high-pressure clinoenstatite (MgSiO3), substitutional silver on the silicon site (AgSi), site fraction 1/8; DFT (PBEsol); substitution energy 11.21 eV
Au3Cu13 in Amm2, substitutional silver on the gold site (AgAu) (next to 2 Au and 10 Cu), site fraction 1/6; DFT (PBEsol); substitution energy 0.35 eV
cubic SnTe, substitutional tungsten on the tin site (WSn), site fraction 1/16; SevenNet-l3i5 (machine-learned potential); substitution energy 2.41 eV
Sr5O4 in I4/m, substitutional calcium on the strontium site (CaSr) (5-fold site), site fraction 1/20; AM05 (remark: doubtful: it includes the strain energy of another functional's geometry); substitution energy -0.22 eV
ZnTe in P6_422, substitutional palladium on the zinc site (PdZn), site fraction 1/12; SevenNet-0 (machine-learned potential); substitution energy 0.12 eV
In4Ga3As3Sb4 in P1, substitutional phosphorus on the arsenic site (PAs) (next to 4 In), site fraction 1/6; HSE06 hybrid DFT (remark: doubtful: it includes the strain energy of another functional's geometry); substitution energy 0.14 eV
Ti3S4Se2 in P3m1, substitutional arsenic on the selenium site (AsSe) (site 2 of 2), site fraction 1/8; rVV10; substitution energy 1.49 eV
SrAgCu2Sb2 in P-3m1, substitutional hafnium on the strontium site (HfSr), site fraction 1/4; HSE06 hybrid DFT (remark: doubtful: this method may have relaxed the cell to another structure than the given one); substitution energy 1.33 eV